Calculated properties

[r2SCAN meta-GGA] SrAgI5Br (P1) (remark: doubtful: it includes the strain energy of another functional's geometry): enthalpy of mixing ΔH_mix from the P-1 end members SrAgBr6 and SrAgI6 = 14.62 meV atom⁻¹